We ran PBE on a neutral oxygen monovacancy (V_O) (2-fold site) in HfSnGe₂O₈ (I4̄) (24-atom supercell, elemental reference states) and found that its formation energy is 3.65 eV.

When InGa₃PAs₂Sb (Pm) is calculated with PBEsol, the energy of mixing from Ga4PAs2Sb and In4PAs2Sb in the Pm structure is 42.77 meV/atom.

We ran PBE on the (101) facet of NiGa₂Se₄ (I4̄2m) (d_slab = 14.8 Å) and found that its work function is 5.39 eV.

When the (112̄0) facet of MnFeNi (P3m1) (d_slab = 6.1 Å) is calculated with PBEsol (remark: doubtful), the mean distance to the nearest neighbour is 2.286 Å, the distance between the film's outermost nuclei is 4.723 Å and the shortest distance between two atoms is 2.236 Å.

We ran HSE06@PBE on the (010) facet of Ga₂AlAs₃ (Imm2) (d_slab = 6.0 Å) and found that its ionization energy is 5.59 eV.

When a 2D slab of BiSbGa₂Te₆ (Pm) (number of layers: 1) is calculated with r²SCAN (remark: doubtful), the electron affinity is 4.52 eV.

We ran r²SCAN on a (010)-cut slab of CoNiSi₂ (thickness ≈ 12 Å, indices referred to the ordered cell, Ir substituted for the outermost Co) and found that its work function is 4.55 eV.

When SnSiGe₂O₈ (P2/m) is calculated with SevenNet-0 (machine-learned potential), the shear modulus (Hill average) is 116.9 GPa, the Young's modulus (Hill average) is 298.1 GPa, the highest zone-centre vibration of the computed cell is 829.8 cm⁻¹ and the energy of mixing from SnSi3O8 and SnGe3O8 in the P2/m structure is 11.99 meV/atom.

When a neutral Al vacancy (site 3 of 3) in In2Al3Sb5 (P1) (30-atom cell, from the pure elements) is calculated with MACE-MPA-0 (machine-learned potential), the formation energy is 1.44 eV.

We ran LDA on orthorhombic LaInO₃ (Pnma) and found that its calculated band gap is 2.83 eV.

When the (111) facet of L12 Ni₃Al (d_slab = 8.1 Å) is calculated with optB88-vdW, the net magnetic moment is 0.17 μB/atom.

We ran PBEsol on N substituting for O in InLiO (P4/mmm) (1 in 8) and found that its substitution energy is 4.25 eV.